trigonal HfTiZr4N6 (P3m1, no. 156) by GGA-PBEsol → stiffness matrix element C33 448.9 GPa, stiffness matrix element C44 197.3 GPa, isotropic Poisson ratio (VRH) 0.249, longitudinal sound speed in the polycrystalline material 7.717 km/s, transverse sound velocity vt of the polycrystalline aggregate 4.461 km/s, Debye temperature from elastic constants 656.4 K
tetragonal PdV8 (I4/mmm, no. 139) by GGA-PBEsol → stiffness matrix element C33 295.2 GPa, stiffness matrix element C44 56.61 GPa, isotropic Poisson ratio (VRH) 0.353, longitudinal sound speed in the polycrystalline material 6.367 km/s, transverse sound velocity vt of the polycrystalline aggregate 3.038 km/s, Debye temperature from elastic constants 431.7 K
tetragonal SnCs2Cl5Br (I4mm, no. 107) by GGA-PBEsol → stiffness matrix element C33 16.37 GPa, stiffness matrix element C44 7.33 GPa, isotropic Poisson ratio (VRH) 0.264, longitudinal sound speed in the polycrystalline material 2.250 km/s, transverse sound velocity vt of the polycrystalline aggregate 1.274 km/s, Debye temperature from elastic constants 133.3 K
Zr3Se4Te2 (P3m1) by rVV10 → stiffness matrix element C33 43.85 GPa, stiffness matrix element C44 11.59 GPa, isotropic Poisson ratio (VRH) 0.244
YNi3Au2 (P6/mmm) by GGA-PBEsol → stiffness matrix element C33 312.1 GPa, stiffness matrix element C44 58.45 GPa, isotropic Poisson ratio (VRH) 0.315, longitudinal sound speed in the polycrystalline material 4.625 km/s, transverse sound velocity vt of the polycrystalline aggregate 2.405 km/s, Debye temperature from elastic constants 320.4 K
tetragonal Al4Pd3Fe (P4/mmm, no. 123) by GGA-PBEsol → stiffness matrix element C33 237.4 GPa, stiffness matrix element C44 99.67 GPa, isotropic Poisson ratio (VRH) 0.308, longitudinal sound speed in the polycrystalline material 6.115 km/s, transverse sound velocity vt of the polycrystalline aggregate 3.222 km/s, Debye temperature from elastic constants 451.8 K
Cs2CuAuCl6 (I4/mmm) by GGA-PBEsol → stiffness matrix element C33 32.46 GPa, stiffness matrix element C44 8.13 GPa, isotropic Poisson ratio (VRH) 0.271, longitudinal sound speed in the polycrystalline material 2.567 km/s, transverse sound velocity vt of the polycrystalline aggregate 1.440 km/s, Debye temperature from elastic constants 158.9 K
SrIrRhB2 (I-4m2) by GGA-PBEsol → stiffness matrix element C33 126.3 GPa, stiffness matrix element C44 38.99 GPa, isotropic Poisson ratio (VRH) 0.218, longitudinal sound speed in the polycrystalline material 4.831 km/s, transverse sound velocity vt of the polycrystalline aggregate 2.902 km/s, Debye temperature from elastic constants 381.1 K